First-principles data

r2SCAN ΔSCF run on a-InGaZnO₄ at a low density of 5.53 g/cm³, O atom (neighbours Ga at 1.84 Å (which has 4 O), Zn at 1.89 Å (4 O), Zn at 1.95 Å (4 O)), sample 8, generated by quenching, no defect introduced (remark: not checked against measurements; a learned potential made the glass) finished: O 1s chemical shift in binding energy, referenced to the average of all O sites in the defect-free film = 0.04 eV
PBEsol ΔSCF on r2SCAN+rVV10 geometries run on (101)-oriented α-cristobalite SiO₂ with a single-silanol surface concentration of 4.9 × 10¹⁴ cm⁻², O atom (bonded to V; accepting an H bond from O) of intact adsorbed VOCl3, surface coverage 0.61 nm⁻² (remark: not checked against measurements) finished: O 1s core-electron binding energy shift (ΔCEBE) relative to O bound to V in an isolated VOCl₃ molecule = -0.94 eV
LAK ΔSCF on r2SCAN geometries run on a-HfO₂/a-SiO₂ MIM structure (TiN(001) electrodes, added O dose of 1.7 × 10¹⁴ atoms/cm²), mean line of the regular O atoms 3 to 5.5 Å from the metal in the amorphous SiO2 in a stack (remark: one small model of the interface; the shift's zero is unsure by a few tenths of an eV; includes this model's interface dipole) finished: O 1s peak shift toward higher binding energy from the average position in a-HfO₂ at 3 to 5.5 Å from the metal surface = 1.36 eV
r2SCAN ΔSCF run on baddeleyite-type HfO₂, vacant O site, charge 0, on the O site with 4 Hf at 2.14 to 2.25 Å, atom: O with 4 Hf at 2.11 to 2.29 Å, 2.5 Å from the defect (remark: such values missed their lab check) finished: ΔEB(O 1s) relative to the same site in the perfect lattice = 0.07 eV, O 1s core-level binding energy shift relative to the average over O sites in the perfect crystal = 0.32 eV, initial-state contribution to the O 1s core-level shift relative to the same site in the perfect crystal = 0.18 eV, screening contribution to the O 1s binding-energy shift with respect to the corresponding site in the pristine crystal = -0.11 eV
r2SCAN ΔSCF run on ordered Hf₀.₅Zr₀.₅O₂ [Pc, #7], complex formed by an Al atom occupying a Hf lattice site and a vacant O site, polar orthorhombic phase, Hf and Zr in alternate (001) planes, charge -1, on the O site with 2 Hf at 2.13 to 2.25 Å and 2 Zr at 2.13 to 2.26 Å, atom: O with 1 Al at 1.93 Å, 2 Zr at 2.06 to 2.26 Å and 1 Hf at 2.57 Å, 1.9 Å from the defect (remark: such values missed their lab check) finished: ΔEB(O 1s) relative to the same site in the perfect lattice = -0.52 eV, O 1s core-level binding energy shift relative to the average over O sites in the perfect crystal = -0.30 eV, initial-state contribution to the O 1s core-level shift relative to the same site in the perfect crystal = -0.49 eV, screening contribution to the O 1s binding-energy shift with respect to the corresponding site in the pristine crystal = -0.03 eV